First-principles data

According to HSE06 hybrid DFT, Ga₅AlSr₄ (Amm2) has a cell volume per atom of 28.7 Å^3/atom.
According to r2SCAN meta-GGA, Cd substituting for Al in GaAl2C (P63/mmc) (1 in 36) has an a-axis lattice constant of 3.065 Å, a c-axis length of 13.29 Å, an average distance from the dopant site to its 3 nearest neighbors of 2.441 Å and a volume change per atom of 1.250 %.
At the rev-vdW-DF2 level, PdTa₂ (Fmmm) (remark: doubtful: it includes the strain energy of another functional's geometry) shows a formation energy from the elements of -0.24 eV per atom.
According to HSE06 hybrid DFT, a film with its surfaces parallel to the (100) planes of IrFeB (ca. 8 Å thick, in the ordered crystal's own setting) has a D(E) averaged from about 0.2 eV below to about 0.2 eV above E_F of 0.269 states/eV per atom, a spin polarization near the Fermi level of 7.74 % and a largest single-site spin moment (m_max) of 3.201 μ_B.
According to rVV10, a sheet of ZrSe2 (R-3m) (3 layers) has a harmonic average of the effective mass of holes over crystal directions of 0.185 m₀.
At the r2SCAN meta-GGA level, Fe substituting for Cu (site 2 of 2) in BaCu3O4 (Cmmm) (1 in 12) shows a D(E) averaged from about 0.4 eV below to about 0.4 eV above E_F of 0.153 states/eV per atom, a spin polarization near the Fermi level of 22.21 %, a net magnetic moment of the simulation cell (spin only) of 6.8 μ_B and a largest single-site spin moment (m_max) of 2.880 μ_B.
At the r²SCAN+rVV10 level, GaRhSe₃ (P2₁/m) (remark: doubtful: it includes the strain energy of another functional's geometry) shows a formation energy from the elements of -0.54 eV per atom.
At the HSE06 hybrid DFT level, a neutral native O interstitial (Oᵢ) in potassium difluorophosphate (KPO₂F₂) (Pnma) (simulation box of 24 atoms) shows a calculated maximum bandgap in the neighbourhood of the Fermi energy of 6.416 eV and a calculated HOMO-LUMO gap of 6.416 eV.
According to HSE06 hybrid DFT, a neutral Mo-site vacancy (V_Mo) (site 2 of 4) in Mo₄C₃ (R3m) (28-atom simulation cell, Mo-rich chemical potentials) (remark: doubtful: it includes the strain energy of another functional's geometry) has an energy of formation of 2.01 eV.
At the r2SCAN meta-GGA level, K₂N₂F (C2/m) shows a formation energy from the elements of -1.25 eV per atom.
According to HSE06 hybrid DFT, VHfO₄ (P2/c) has a cell volume per atom of 10.2 Å^3/atom.
According to r²SCAN+rVV10, an Au-for-Sn substitution (Au_Sn) (site 1 of 7) in Sn₇CdO₈ (P4mm) (1/14 substitution) (remark: doubtful: the cells may differ in a second way, such as a distortion that only some of them made, so their differences needn't come from the stated change) has a D(E) averaged from about 0.4 eV below to about 0.4 eV above E_F of 0.084 states/eV per atom.